Simulation summary

compound & case & functional & remark & substrate work function before coating [eV] \\
\hline
unmodified copper (100) & ordered monolayer of the amine C8H19N (R-NH2 → RNH2*, R = octyl), 2-molecule cell, 4.51 molecules/nm² & r2SCAN+rVV10 on rev-vdW-DF2 geometries & not checked against measurements & 4.65 \\